Crystal  Symmetry  Case  Method  Remark  Result
an isolated pair of neutral Cs and Pt atoms  -  lowest electronic state found, classical scattering by the repulsive part of the potential, by centre-of-mass energy  scalar-relativistic PBE0  not checked against measurements  σMT(E = 100 eV) 5.71 Å²; σMT(E = 300 eV) 3.86 Å²; σMT(E = 1000 eV) 2.27 Å²; σMT(E = 3000 eV) 1.28 Å²
Cu  Fm-3m  adsorbed atomic F on the (111) surface, unreconstructed, with the A step (close-packed, with a square microfacet), on the vicinal (557) surface with terraces 12.4 Å wide, one F per 7.6 Å of step, with F at the step, bonded to 2 Cu of the step's edge  DFT-PBEsol  -  height relative to the unrelaxed step edge 1.19 Å; Δx from the unrelaxed step edge (+x towards the lower terrace) 0.61 Å; minimum F-Cu distance 1.93 Å
Cl adsorbed on clean Ge(100)-p(2×2) with tilted dimers, 3.1 atoms/nm²  -  removal of one surface atom as GeCl(g), surface unit cell of 1.28 nm²  r²SCAN+rVV10  not checked against measurements; an upper bound  minimum removal energy over the sites sampled, any ligands coming from the surface 4.58 eV
cleavage of hydrogen from surface-bound (CH3)3CN, with CH3C(CH2)(CH3)N and H both staying adsorbed, on tetragonal MoSi2(112) terminated by silicon  -  -  harmonic transition-state theory on rev-vdW-DF2  this method missed its lab check on barriers  log10 of the forward rate coefficient in s⁻¹ at 200 °C -5.0; log10 of the forward rate coefficient in s⁻¹ at 300 °C -1.9; log10 of the forward rate coefficient in s⁻¹ at 400 °C 0.3
gas-phase ion-pair formation e⁻ + TiCl2(NMe2)2 → TiCl2(NMe2)⁺ + NMe2⁻ + e⁻  -  -  PBE0-D3(BJ)//ωB97X-D3(BJ)  not checked against measurements  thermochemical threshold at 0 K 10.25 eV
amorphous In-Ga-Zn oxide (In:Ga:Zn = 2:3:1)  -  O atom (bonded to 3 In; 3.55 Å from the defect) at an O vacancy (charge 0; the missing O was bonded to 1 In and 3 Ga; nearest metals In at 1.8 Å, Ga at 2.0 Å, Ga at 2.3 Å, Ga at 2.3 Å and Zn at 3.5 Å)  LAK on r²SCAN geometries  such values missed their lab check; a learned potential made the glass  oxygen-17 quadrupolar coupling C_Q 4.76 MHz
gaseous RhClBr2  -  name: dibromochlororhodium  r²SCAN-D4//ωB97X-D3(BJ)  a ground state's spin is unsure  electronic energy of the triplet state with respect to the singlet state -0.22 eV; electronic energy difference E(quintet) − E(singlet) -0.05 eV
the gas-phase reaction CHF3 → CF2 + HF  -  -  CCSD(T)//PBE0-D3(BJ)  the same calculation in ωB97M-V missed its lab check on main-group barriers  transition-state enthalpy relative to reactants at 298 K, one step 306.1 kJ mol⁻¹
5-layer stack of WS2 in AbA BaB AcA CaC AcA stacking  -  stacking listed bottom to top, anions in uppercase  r²SCAN+rVV10  not checked against measurements  average electrostatic potential at the atoms of layer 2 relative to those of layer 1 (layers numbered from the bottom) 7.2 mV; transferred electron density Δn from layer 1 (lower) to layer 2 (upper) -0.10 ×10¹² cm⁻²; average electrostatic potential at the atoms of layer 3 relative to those of layer 2 (layers numbered from the bottom) -55.0 mV; transferred electron density Δn from layer 2 (lower) to layer 3 (upper) 1.70 ×10¹² cm⁻²; average electrostatic potential at the atoms of layer 4 relative to those of layer 3 (layers numbered from the bottom) -0.9 mV; transferred electron density Δn from layer 3 (lower) to layer 4 (upper) -0.02 ×10¹² cm⁻²
(0001) face of graphite  -  one impact of a neutral 56 eV Ar atom, normal impact on a slab at 0 K, aimed 0.1 Å off center in the widest gap between top atoms, with top C atoms 1.32 and 1.36 Å off the incident axis, signed depth from the topmost host atom, negative outward  r²SCAN molecular dynamics  one trajectory, not a mean  r(projectile–nearest atom) at t = 37.3 fs 2.33 Å; r(projectile–nearest atom) at t = 78.1 fs 2.29 Å; r(projectile–nearest atom) at t = 105.5 fs 2.82 Å; r(projectile–nearest atom) at t = 116.1 fs 2.95 Å; r(projectile–nearest atom) at t = 127 fs 2.88 Å; r(projectile–nearest atom) at t = 148.8 fs 3.62 Å
P21/m AuAl(010) with one adsorbed N atom per cell  -  160 Å² surface cell, cell with β = 92°  DFT (r2SCAN)  -  d_Al-N (mean, added atom–substrate bonds) 1.85 Å
Mo (110), bare  -  trimethylaluminium adsorbed, 1.12 nm² surface unit cell  r²SCAN+rVV10  a lower, reacted state exists  change in surface dipole moment per simulation cell upon adsorption (positive when its positive end faces outward) 0.41 e Å; work-function shift on adsorption -0.70 eV; ZPE correction to the adsorption energy -0.01 eV; molar entropy of adsorption (harmonic) at 250 °C and 1 bar -218 J/(mol K)
β-Si3N4(0001) terminated with 6.0 NH2 and 6.0 NH groups per nm²  -  reaction Ru(chd)(CO)3 → Ru(chd)(CO)2* + CO (neutral ligand's displacement; chd = 1,3-cyclohexadiene), surface cell area 1.50 nm²  transition-state theory on r²SCAN+rVV10  not checked against measurements; a lower path may exist  log10 of the rate constant in s⁻¹ from the adsorbed state at 100 °C -7.4; log10 of the rate constant in s⁻¹ from the adsorbed state at 200 °C -3.0; log10 of the rate constant in s⁻¹ from the adsorbed state at 300 °C -0.1; log10 of the rate constant in s⁻¹ from the adsorbed state at 400 °C 1.9
non-crystalline In-Ga oxide of metal composition In:Ga = 1:1  -  O atom (bonded to 1 In and 2 Ga; to 3 Ga without the defect; 1.52 Å from the defect) at an O vacancy (charge +2; the missing O was bonded to 1 In and 2 Ga; nearest metals Ga at 1.7 Å, Ga at 1.8 Å, In at 2.1 Å, Ga at 3.0 Å and Ga at 3.2 Å)  LAK on r²SCAN geometries  such values missed their lab check; a learned potential made the glass  oxygen-17 quadrupolar coupling C_Q 3.79 MHz
CHOH* → HCO* + H* on N/Ti-terminated TiN(100)  -  -  harmonic transition-state theory on r²SCAN+rVV10//rev-vdW-DF2  the same calculation in rev-vdW-DF2 missed its lab check on barriers  log10 of the forward rate coefficient in s⁻¹ at 200 °C 8.6; log10 of the forward rate coefficient in s⁻¹ at 300 °C 9.3; log10 of the forward rate coefficient in s⁻¹ at 400 °C 9.8; log10 of the reverse rate constant in s⁻¹ at 300 °C, per site at unit coverages 6.5
amorphous InGaZnO4 surface at a coverage of 6.9 OH per nm²  -  surface O atom (bonded to Ga and Zn, and to Ga of the adsorbate; 0.6 Å below the adsorbate-free surface's top heavy atom) beside reacted GaMe3 (split into C2H6Ga (on O) and CH3 (on Ga)), surface concentration Γ = 0.86 nm⁻²  r²SCAN on r²SCAN+rVV10 geometries  one small patch, and a learned potential made the glass; the surface is metastable, as it has a lower form; other products may be lower  Bader charge on O in the ground state -1.28 e; Bader charge on core-ionised O, counting the hole's positive charge -0.78 e